{"compound": "CaBr2", "space_group": "Fm-3m", "method": "GGA-PBEsol", "shear modulus (Hill average) [GPa]": 10.65, "Young's modulus (Hill average) [GPa]": 29.07, "elastic constant C11 [GPa]": 81.90, "elastic constant C12 [GPa]": 12.98, "elastic constant C44 [GPa]": 3.47}
{"compound": "ordered Ge0.5Si0.5O2", "space_group": "I-4, no. 82", "method": "HSE06", "calculated smallest direct gap [eV]": 6.817}
{"compound": "CaZn3SeTe3", "space_group": "R3m", "method": "GGA-PBEsol", "lowest optical phonon at the zone centre (negative if imaginary) [cm⁻¹]": 18.03}
{"compound": "LuPt2Si2", "space_group": "I4/mmm, no. 139", "system": "in the LuCr2Si2 lattice", "method": "PET-OMat-S (machine-learned potential)", "remark": "without LO-TO splitting", "top optical phonon [cm-1]": 536}